Compound  System  Method  Remark  Result
elementary step MoOCl4* → MoOCl3* + Cl* on O-covered Mo(321) with 10.8 preadsorbed O atoms per nm²  1.11 nm² surface supercell  r2SCAN+rVV10//rev-vdW-DF2  the same calculation in rev-vdW-DF2 missed its lab check on clean surfaces' barriers; the layer rearranges into a higher form than its reference, and a lower one may exist; it may split as it lands; the barrier may be too high, as the path starts above the reactants' lowest state  activation barrier from the adsorbed reactant 0.88 eV
the reaction HfNBr* → HfN* + Br* on Hf/N-terminated HfN(100)  -  r2SCAN+rVV10//rev-vdW-DF2  the same calculation in rev-vdW-DF2 missed its lab check; the program warned about an electronic state  activation barrier from the adsorbed reactant 0.60 eV
reaction AlH(N(CH3)2)2* → Al(N(CH3)2)2* + H* on Al/Ni-terminated NiAl(110)  -  r2SCAN+rVV10//rev-vdW-DF2  the same calculation in rev-vdW-DF2 missed its lab check  activation barrier from the adsorbed reactant 0.20 eV; energy of the transition state relative to the gas-phase reactant -2.86 eV
reaction Al(Me-amd)(CH3)2* → Al(CH3)2* + Me-amd* on Rh(111)  Me-amd: N,N'-dimethylacetamidinate  optB88-vdW//rev-vdW-DF2  the same calculation in rev-vdW-DF2 missed its lab check  activation barrier from the adsorbed reactant 0.34 eV; energy of the transition state relative to the gas-phase reactant -2.14 eV
scission of surface-bound Ir(CH2CHCH2)(CO) into surface-bound Ir(CH2CHCH2) and CO on the Al/Ir termination of IrAl(110)  -  rev-vdW-DF2  this method missed its lab check  activation barrier from the adsorbed reactant 0.61 eV
surface reaction CH3C(CH)(CH3)NH2_ads → CH3C(CH)CH3_ads + NH2_ads over Cu(111)  -  rev-vdW-DF2  this method missed its lab check  activation barrier from the adsorbed reactant 1.17 eV
elementary step CH3NH* → CH2NH* + H* at the N/Ti-terminated (100) surface of TiN  -  optB88-vdW//rev-vdW-DF2  the same calculation in rev-vdW-DF2 missed its lab check; the top lies below the separated reactants or products  activation barrier from the adsorbed reactant 0.97 eV
splitting of surface-bound SiIN(C(CH3)(NCH3))(CH3) into surface-bound SiN(C(CH3)(NCH3))(CH3) and one iodine adatom on the Ni-terminated (100) face of δ-phase Ni2Si (unit cell with b < a < c)  -  r2SCAN+rVV10//rev-vdW-DF2  the same calculation in rev-vdW-DF2 missed its lab check; an adsorbate has partly split  activation barrier from the adsorbed reactant 0.06 eV
cyclo[C(CH(CH3)2)CH2CH2CH(CH3)CH2CH2]* → cyclo[C(CH(CH3)2)CH2CH2CH(CH3)CH2CH]* + H* on Ru(10-11)  -  optB88-vdW//rev-vdW-DF2  the same calculation in rev-vdW-DF2 missed its lab check  activation barrier from the adsorbed reactant 0.05 eV
reaction Co(CH3C(O)CHC(CH2)O)(acac)* → Co(acac)* + CH3C(O)CHC(CH2)O* on Al/Co-terminated CoAl(110)  acac: acetylacetonate  rev-vdW-DF2  this method missed its lab check; the program warned about an electronic state; the barrier may be far too high, as the path may not begin at the reactant's lowest pose; DFT didn't follow the whole path  activation barrier from the adsorbed reactant 0.68 eV
reaction Al(N(CH3)2)2(CH3)* → Al(N(CH3)2)2* + CH3* on Al-terminated Al3Ti(110)  -  rev-vdW-DF2  this method missed its lab check  activation barrier from the adsorbed reactant 0.72 eV; energy of the transition state relative to the gas-phase reactant -1.89 eV
Ta(NH)Cl5_ads → Ta(HCl)NCl4_ads on TaN(10-11) (ε phase, N surface termination)  -  optB88-vdW//rev-vdW-DF2  the same calculation in rev-vdW-DF2 missed its lab check; the path may rise further; only an estimate, as no saddle converged; the top lies below the separated reactants or products  activation barrier from the adsorbed reactant 0.63 eV
elementary step SiCl3F* → SiCl3* + F* at the Ni/Si-terminated (111) surface of NiSi  -  RPBE//rev-vdW-DF2  the path may rise further; only an estimate, as no saddle converged; the reactant is unbound in this method, so this means little  activation barrier from the adsorbed reactant 1.34 eV
reaction Co(CH3N(CH2)CH2CH2N(CH3)CH3)* → Co* + CH3N(CH2)CH2CH2N(CH3)CH3* on Co/Si-terminated CoSi(100)  -  RPBE//rev-vdW-DF2  DFT didn't follow the whole path  activation barrier from the adsorbed reactant 2.08 eV
reaction Al(N(CH3)2)(Me-amd)* → Al(Me-amd)* + N(CH3)2* on Al-terminated θ-CuAl2(001)  Me-amd: N,N'-dimethylacetamidinate  optB88-vdW//rev-vdW-DF2  the same calculation in rev-vdW-DF2 missed its lab check  activation barrier from the adsorbed reactant 0.70 eV
SiH3N(CH3)2(a) → SiH2N(CH3)2(a) + H(a) on the Si-terminated (10-12) face of TaSi2  -  RPBE//rev-vdW-DF2  -  activation barrier from the adsorbed reactant 0.13 eV; energy of the transition state relative to the gas-phase reactant -0.38 eV
*SiClCH3 → *SiCH3 + *Cl on t-MoSi2(112) (tetragonal phase, Si-terminated)  -  r2SCAN+rVV10//rev-vdW-DF2  the same calculation in rev-vdW-DF2 missed its lab check  activation barrier from the adsorbed reactant 0.37 eV
SiHF(a) → SiF(a) + H(a) on the Si-terminated (10-12) face of NbSi2  -  r2SCAN+rVV10//rev-vdW-DF2  the same calculation in rev-vdW-DF2 missed its lab check; the surface itself rearranges  activation barrier from the adsorbed reactant 0.08 eV
reaction SiH3Cl* → SiH3* + Cl* on Si-terminated NiSi2(111) precovered with 3.3 (EtCp) per nm²  1.54 nm² surface supercell  r2SCAN+rVV10//rev-vdW-DF2  the same calculation in rev-vdW-DF2 missed its lab check on clean surfaces' barriers; the layer has a lower arrangement that the search missed; the barrier may be too high, as the path starts above the reactants' lowest state; the surface itself rearranges; the search may have missed a lower arrangement of the layer  activation barrier from the adsorbed reactant 1.57 eV; energy of the transition state relative to the gas-phase reactant 1.23 eV
reaction Ti(cyclo[CCHCHCHCH])(N(CH3)2)3* → Ti(N(CH3)2)3* + cyclo[CCHCHCHCH]* on Al-terminated γ-TiAl(110)  -  RPBE//rev-vdW-DF2  may include the slab's own magnetism; a lower path, on which other bonds change too, may exist; the barrier may be too low, as DFT didn't follow the whole path  activation barrier from the adsorbed reactant 0.70 eV
SiCl3F* ⟶ SiCl3* + F* at the Si-terminated (011) facet of PtSi (lattice constants b < a < c)  -  optB88-vdW//rev-vdW-DF2  the same calculation in rev-vdW-DF2 missed its lab check  activation barrier from the adsorbed reactant 0.99 eV; energy of the transition state relative to the gas-phase reactant 0.49 eV
dissociation of adsorbed cyclo[C(CH2CH3)(SiH3)CHCHCHCH] into adsorbed EtCp and SiH3 on the Si-terminated IrSi(011) surface (lattice parameters b < a < c)  -  RPBE//rev-vdW-DF2  a much lower path may exist; it probably has a faster way to split; further bonds break past the saddle  activation barrier from the adsorbed reactant 0.62 eV; energy of the transition state relative to the gas-phase reactant 0.50 eV
CH3C(CH2)(CH3)N(ads) → CH3C(CH2)CH3(ads) + N(ads) on the W(110) surface  -  RPBE//rev-vdW-DF2  -  activation barrier from the adsorbed reactant 0.74 eV
the reaction CH3C(O)2CHC(CH3)O* → CH3C(CH)O* + CH3C(O)O* on Co(0001)  -  r2SCAN+rVV10//rev-vdW-DF2  the same calculation in rev-vdW-DF2 missed its lab check  activation barrier from the adsorbed reactant 0.59 eV